Within TM, VGa$_4$ [#229] is found to have a total magnetic moment per atom of 0.13 μ_B/atom.